Rh in Fm-3m, No. 225, free-standing (100) slab, 0.76 nm thick,, 4 layers of atoms, upper face decorated with ordered chlorine adatoms at an areal density of 6.9 nm⁻² by DFT-r2SCAN → Fermi-level DOS normalized per conductor atom 1.63 states/(eV atom)
isolated neutral Be–Ar diatomic system, lowest of the calculated electronic states by scalar-relativistic r2SCAN → highest occupied orbital eigenvalue εH at 0.7 Å -2.49 eV, highest occupied orbital eigenvalue εH at 0.8 Å -3.78 eV, highest occupied orbital eigenvalue εH at 0.9 Å -3.84 eV, highest occupied orbital eigenvalue εH at 1 Å -3.82 eV, highest occupied orbital eigenvalue εH at 1.1 Å -3.78 eV, highest occupied orbital eigenvalue εH at 1.2 Å -3.75 eV
gaseous Ga(NEtMe)2, name: bis(ethylmethylamido)gallium by ωB97M-V//ωB97X-D3(BJ) → Ga 4s character of the excess-electron orbital in the relaxed anion 32 %, N 2p character of the excess-electron orbital in the relaxed anion 27 %, Ga 4p character of the excess-electron orbital in the relaxed anion 25 %, H 1s character of the excess-electron orbital in the relaxed anion 6 %, root-mean-square orbital radius r_rms of the excess electron (relaxed anion) 2.2 Å
the reaction SiCl3CH3* → CH3* + SiCl3* on Ni-terminated δ-Ni2Si(100) (axes b < a < c) by r2SCAN+rVV10//rev-vdW-DF2 (remark: not checked against measurements) → reaction energy at infinite separation of the adsorbed species -0.29 eV
F-covered W(110) (8.0 F atoms per nm² on the terrace), etch step *WOF + *F → WOF2(g) (the W is an adatom, and takes F from the terrace), periodic surface cell, 1.13 nm² in area by rev-vdW-DF2//r2SCAN+rVV10 (remark: not checked against measurements; a structure isn't fully relaxed; its electronic state is in doubt; other bonds change too; the open-shell product is less sure) → reaction energy with the separated products as the final state 4.06 eV, desorption energy of the gaseous product from its lowest adsorbed form found 3.98 eV
WOCl4 adsorbed on a β-Si3N4(0001) surface terminated with 6.0 NH2 nm⁻² and 6.0 NH nm⁻², adsorbed as the whole molecule, 0.67 per square nanometre by rev-vdW-DF2//r2SCAN+rVV10 (remark: not checked against measurements; the gap nearly closes, so it's sensitive to the cell and method) → adsorption energy (negative if bound) -1.09 eV
bare Cu(111), reaction [C6H5N]H* + SiH3(NiPr2) → [C6H5N]SiH3* + HNiPr2 (SiH3(NiPr2) = (diisopropylamino)silane) at a full inhibitor layer of aniline (bound by aniline → C6H6N* + ½ H2; 5.4 per nm²), less one molecule per cell,, 1.48 nm² cell, gas at 10 Pa by transition-state theory on rev-vdW-DF2//r2SCAN+rVV10 (remark: not checked against measurements; a higher saddle may lie on the way; an unconfirmed saddle; other bonds change too; with estimated vibrations) → Arrhenius activation energy at 250 °C, relative to the adsorbed state 1.76 eV, lg(k/s⁻¹) for the reaction starting from the adsorbed state, 250 °C -4.6, log10(k_rev/s⁻¹) at 250 °C 9.0, log10 of the reactive uptake coefficient at 250 °C -19.7
surface-bound N2H4 on (001)-oriented, Mo/N-terminated beta-phase Mo2N by rev-vdW-DF2 → ΔZPVE on adsorption 0.08 eV, net atoms-in-molecules (AIM) charge of the adsorbate 0.04 e, adsorption-induced work function shift Δφ for a surface area of 1.08 nm² per adsorbate -0.93 eV, wavenumber of the stiffest harmonic adsorbate mode 3372 1/cm
reaction SiIN(C(CH3)(NCH3))(CH3)* → SiN(C(CH3)(NCH3))(CH3)* + I* on Sc/Si-terminated ScSi(010) (axes c < a < b) by rev-vdW-DF2 (remark: this method missed its lab check; the program warned about an electronic state; the barrier may be far too high, as the path may not begin at the reactant's lowest pose) → forward barrier Ea,fwd, referenced to the adsorbed reactant 1.23 eV
CH2C(O)CHC(C)O* → CHC(O)CHC(C)O* + H* on Mo(111) by r2SCAN+rVV10//rev-vdW-DF2 (remark: not checked against measurements) → reaction energy at infinite separation of the adsorbed species 0.09 eV
MeSO3H adsorbed on Co(0001), with a full layer of H in fcc hollows, coverage 1.19 per nm², intact by r2SCAN+rVV10 (remark: not checked against measurements) → adsorption energy (negative if bound) -0.42 eV
missing O atom with Cl added, near the boundary of amorphous Al2O3 on amorphous In3GaZn2O8, 0.4 Å from interface 1 on the amorphous In3GaZn2O8 side by DFT-r2SCAN (remark: one site in one model; shallow levels aren't counted) → most stable charge state over the full EF range of the a-In3GaZn2O8 bandgap 1 e
gaseous WOCl4(AsH3) by PBE0-D3(BJ) → molecular dipole 3.32 D, energy of the highest-lying occupied molecular orbital -8.45 eV, computed E_gap (HOMO-LUMO) 3.85 eV, zero-point vibrational energy 86.0 kJ mol⁻¹, absolute entropy at 298 K (standard state) 460 J/(mol K), harmonic ν̃ of the most intense IR band 370 1/cm
gas-phase reaction HfCp2Br2 → HfCp2Br + Br by a collision-limit estimate on r2SCAN-D4//PBE0-D3(BJ) (remark: not checked against measurements) → upper bound on log10(k∞/s⁻¹) at 200 °C -24.4, upper bound on log10(k∞/s⁻¹) at 300 °C -17.1, upper bound on log10(k∞/s⁻¹) at 400 °C -12.1
monoclinic ZrO2 in P21/c, No. 14, nitrogen-fluorine pair (N_O–F_O), most stable geometry for each charge state by DFT-HSE06 (remark: the pair may not be bound; the supercell may bias an open shell's anisotropy; not checked against measurements) → biaxial strain coefficient of the formation energy ((001) plane, tensile strain positive) in charge state +3, Fermi energy at the valence-band maximum 10 meV/%, strain sensitivity of the charged-state formation energy at the VBM, q = +3, uniaxial tensile stress along [100], signed per unit tensile strain 36 meV/%
acetone adsorbed on TiN(111), with a full layer of O in the places of the next N, coverage 1.08 per nm², intact by rev-vdW-DF2 (remark: an idealized termination; a bond of the surface opens) → shortest bond from adsorbate O to surface Ti 1.97 Å
amorphous In-Ga-Zn oxide (In:Ga:Zn = 3:1:1), In atom (bonded to 6 O; to 5 O without the defect; 3.78 Å from the defect) at an O vacancy (charge +2; the missing O was bonded to 2 In, 1 Ga and 1 Zn; nearest metals Zn at 2.1 Å, In at 2.4 Å, Ga at 2.5 Å, In at 2.7 Å and Zn at 3.3 Å) by HSE06 on r2SCAN geometries (remark: such values missed their lab check, which had only other elements; a learned potential made the glass; includes a lasting rearrangement of the glass) → ¹¹⁵In quadrupolar coupling constant C_Q 105 MHz
isolated neutral Na–Sb diatomic system, lowest-lying state found, unrestricted orbitals by scalar-relativistic r2SCAN → net number of unpaired spins at a separation of 0.5 Å 0.00, net number of unpaired spins at a separation of 0.6 Å 0.00, net number of unpaired spins at a separation of 0.7 Å 0.00, net number of unpaired spins at a separation of 0.8 Å 0.00, net number of unpaired spins at a separation of 0.9 Å 0.00, net number of unpaired spins at a separation of 1 Å 0.00
the reactant complex of the gas-phase reaction Al(CH3CH(CH3)O)(CH3)2 + Si(O)(OSiH3)3 → Al(CH3C(CH3)O)(CH3)2 + Si(OH)(OSiH3)3, doublet; second reactant: a molecular model of a non-bridging oxygen, which is an Si-O radical; surface modeled: silica by r2SCAN-D4//ωB97X-D3(BJ) (remark: not checked against measurements) → ΔH(298 K) relative to separated reactants -291.8 kJ mol⁻¹
hexagonal La2O3 in P-3m1, No. 164, migration of the Ga_La–Vac_La pair, path: the lowest for long-range travel within one plane, charge -3 by DFT-r2SCAN (remark: a rival form or path lies close; it may have changed its form; not checked against measurements) → migration energy at +2% biaxial strain in the (001) plane 1.496 eV
Si, hydrogen-carbon pair (H_i–C_Si), M_tot = 1 μ_B at q = 0, M_tot = 0 μ_B at q = -1 by HISS (remark: such values missed their lab check) → reorganisation energy λ for q = 0, starting at the q = -1 equilibrium geometry 0.13 eV, S (q = 0, from the q = -1 geometry) 5.3, 1D effective phonon energy ħΩ, charge 0, 0/-1 CCD 24 meV, reorganisation energy λ for q = -1, starting at the q = 0 equilibrium geometry 0.08 eV, S (q = -1, from the q = 0 geometry) 4.0, 1D effective phonon energy ħΩ, charge -1, 0/-1 CCD 21 meV
amorphous InGaZnO_x (In/Ga/Zn molar ratio 2/1/1), Zn atom (bonded to 4 O at 1.91 to 2.21 Å), pristine structure from quench run 5 by r2SCAN with semicore states (remark: such values missed their lab check; a learned potential made the glass) → C_Q(⁶⁷Zn) 30.8 MHz
bare Mo(110) vs. methylated amorphous SiO2 standing in for SiOCH, σ(Si-CH3) = 2.8 nm⁻², σ(OH) = 1.4 nm⁻², initial uptake of MoO2Cl2 after the inhibitor (dimethylamino)trimethylsilane (100 Pa; a full layer wherever it stays), precursor pressure of 10 Pa by transition-state theory on optB88-vdW//r2SCAN+rVV10 (no better than guessing on published processes) (remark: r2SCAN+rVV10 missed its lab check on sticking probabilities; first steps on ideal surfaces, not a film's selectivity; one patch of a glass that a learned potential made; the slab may have a lower form; this approach missed its lab check on selectivity; uptake on Mo(110) may be too high) → log10(R_Mo(110)/R_SiOCH) for uptake at 250 °C 8.8, log10(R_Mo(110)/R_SiOCH) for uptake at 400 °C 7.7, log10(R_Mo(110)/R_SiOCH) for uptake at 550 °C 7.0
the gas-phase reaction AlH2(N(CH3)2) → AlH2 + N(CH3)2 by a collision-limit estimate on PBE0-D3(BJ) with Lindemann falloff (remark: not checked against measurements) → log10 of the upper limit to the rate constant in s⁻¹ at 300 °C in 100 Pa of N2 -15.3
gas-phase dissociative electron attachment e⁻ + SnMe(OMe)2 → SnMe(OMe) + OCH3⁻ by PBE0-D3(BJ)//ωB97X-D3(BJ) (remark: not checked against measurements) → thermochemical threshold Eth(0 K) 0.36 eV
InAl7N8 in Cm, Zn on Al's site, an ordered alloy, on the 4b site with 4 N neighbours at a mean 1.90 Å by DFT-HSE06 (remark: a further charge may be stable; not checked against measurements) → highest stable charge q 0.00 e, lowest value of q among the stable charge states -1 e
Fe (bcc) Sigma 13 (320)[001] STGB by DFT-r2SCAN (remark: not checked against measurements; r2SCAN probably overstates its magnetism; may depend on the cell's size) → W_sep 3.92 J m⁻²
aqueous reaction of [Al(C10H12N2O8)]⁻ with H2O to give [Al(C10H12N2O8)(OH)]²⁻ and H⁺, ligand, in any protonation state: ethylenediaminetetraacetate by PBE0-D3(BJ)/SMD//B3LYP-D4 with no outer waters and a literature proton hydration energy (remark: the same calculation in ωB97M-V/SMD missed its lab check; the method's mean absolute error on like measurements is 4.1 log units) → pKa (25 °C) 14.5
non-crystalline SiO2 on the (-201) plane of beta-phase Ga2O3, O atom (bonded to 2 Si at 1.66 to 1.70 Å and 1 Ga at 2.12 Å; 1.5 Å into the amorphous SiO2 from the interface) in a stack by HSE06 ΔSCF (remark: atoms' shifts narrowly missed their lab check; one small model of the interface; includes this model's interface dipole) → EB(O 1s) − mean EB(O 1s, β-Ga2O3 interior) 1.89 eV
cristobalite-like GeSe2 in I-42d, No. 122, lanthanum incorporated on the germanium sublattice (La_Ge) by DFT-HSE06 (remark: a charge may not be stable; not checked against measurements) → full width at half maximum of the emission band at 300 K for electron capture at charge 0 0.50 eV
SiGe (F-43m) with Ga on 3.12% of the Si sites (7.3×10²⁰ cm⁻³), ordered alloy, periodic array of neutral dopants, at the undoped r2SCAN lattice, no spin-orbit coupling by DFT-r2SCAN (remark: the same calculation in HSE06 missed its lab check) → computed dopant-induced band-gap change ΔEg between host-derived band edges -0.054 eV
anatase TiO2, magnesium incorporated on the titanium sublattice (Mg_Ti), charge state 0 by DFT-r2SCAN (remark: metastable, as the same atoms form a lower defect) → O Bader charge (one atom, 1.9 Å from the defect center) -1.18 e, mean QTAIM charge q(O) of 3 atoms 2.0 Å from the centre of the defect -1.19 e, O Bader charge (one atom, 2.1 Å from the defect center) -1.19 e, O Bader charge (one atom, 2.5 Å from the defect center) -0.66 e, mean QTAIM charge q(Ti) of 3 atoms 3.0 Å from the centre of the defect 2.32 e, Ti Bader charge (one atom, 3.2 Å from the defect center) 2.28 e